Calculated properties

When Al$_{4}$CoCu$_{3}$ [P3m1] is calculated with PET-OMat-S (machine-learned potential), the formation energy is 0.0 eV per atom.
When HfNbW2O8 [C2/m] is calculated with MS2 (remark: doubtful: it includes the strain energy of another functional's geometry), the formation energy is -2.4 eV per atom.